* a Ti vacancy in a stack of amorphous HfO2 between TiN(001) electrodes, 4.2 Å inside the electrode from interface 1, at a site bonded to 6 N, 8.6×10¹³ per cm²: r2SCAN (remark: one site in one model; not checked against measurements) formation energy at the electrode's Fermi level (against hcp Ti) 3.38 eV